compound & space group & functional & electron density-of-states effective mass [m_0] & effective DOS Nc (T = 300 K) [cm⁻³] & spacing of the two lowest CBs [eV] & hole mass [m_0] & DOS effective mass m*_DOS (holes) [m_0] & valence-band effective DOS at 300 K [cm⁻³] \\
\hline
SmSr2SbO6 & P2_1/c & r²SCAN & 0.54 & 9.8e+18 & 0.01 & 6.8 & 11 & 9.6e+20 \\